First-principles data

Formula  Space group  Case  Functional  Remark  Result
diffusion of the pair of substitutional Ti and a vacancy on Al sites along the (211) twin boundary in θ-CuAl2  -  -  r2SCAN  not checked against measurements; a lower path may exist  activation energy for migration along [011̄] 1.40 eV; migration activation energy in-plane, at right angles to [011̄] 1.40 eV; lowest-direction migration energy relative to bulk -0.10 eV; migration barrier in the easiest direction minus the bulk's, plus the segregation energy -0.37 eV
TaN  P6̄2m, No. 189  Cd diffusion by exchange with a vacancy, on Ta's site, paired with a vacancy of Ta  optB86b-vdW on r²SCAN geometries  not checked against measurements; activation energies built on it missed their lab check  activation energy for migration within the (001) plane 4.67 eV; upper-bound activation energy for migration in three dimensions 5.18 eV; energy of the highest solute–vacancy exchange transition state above the lowest-energy solute–vacancy pair 1.15 eV